## S4VW (P-6m2), cell parameters taken from WMoS4
DFT-HSE06 results
largest local magnetic moment (spin contribution): 1.144 Bohr magnetons